First-principles data

Q: What does ωB97M-V/SMD//B3LYP-D4 with no outer waters give for aqueous [Mn(NH3)2(H2O)4]²⁺ (octahedral, sextet)?
A: The Wiberg bond order from Mn to ammonia is 0.20, the lowest Wiberg bond order from Mn to water is 0.13 and the highest Wiberg bond order from Mn to water is 0.14.